{"compound": "C10H10Br2O6", "space_group": "Cc", "method": "r2SCAN+rVV10", "calculated least direct gap [eV]": 2.80}
{"compound": "Ca2LaPt2", "space_group": "P21/m", "method": "r2SCAN", "wavelength (dip in reflectance) [nm]": 420, "reflectance (dip in reflectance) [%]": 35}
{"compound": "Cu6Se8TiV", "space_group": "P-4m2", "method": "r2SCAN", "states at the Fermi level [per eV per atom]": 0.57}
{"compound": "Cs5P5Se12", "space_group": "P-4", "measured": "optical gap = 2.17 eV (approximate absorption edge)", "method": "r2SCAN+rVV10", "calculated least direct gap [eV]": 1.86}
{"compound": "I5La4S", "space_group": "C2/m", "method": "r2SCAN+rVV10", "electrons per atom (filled shells, La 5d)": 2.2, "electrons per atom (filled shells, La 4f)": 0.2, "band centre from the Fermi level (filled shells, La 4f) [eV]": -2.62, "electrons per atom (filled shells, S 3p)": 4.2, "band centre from the Fermi level (filled shells, S 3p) [eV]": -5.00, "electrons per atom (filled shells, I 5p)": 5.2}
{"compound": "InMg7", "space_group": "I4/mmm", "method": "r2SCAN", "reflectance (450 nm) [%]": 88, "reflectance (550 nm) [%]": 88, "reflectance (633 nm) [%]": 89, "reflectance (650 nm) [%]": 89}
{"compound": "MgO9P3", "space_group": "Cc", "method": "r2SCAN", "bulk modulus [GPa]": 38}
{"compound": "CuSe3TeTl", "space_group": "Cmcm", "method": "r2SCAN+rVV10", "field gradient Vzz (Tl) [×10²¹ V/m²]": 8.97, "field gradient's asymmetry (Tl)": 0.74, "field gradient Vzz (Cu) [×10²¹ V/m²]": 0.80, "field gradient's asymmetry (Cu)": 0.94, "quadrupole coupling size (Cu) [MHz]": 4.26, "highest NQR line (Cu) [MHz]": 2.43}